Pt2TeSSe2, nanosheet / DFT-PBEsol (remark: doubtful: the cell and its end members may not have kept one structure) / alloy formation energy referenced to the corresponding PtSSe and PtTeSe sheets -4.908 meV/atom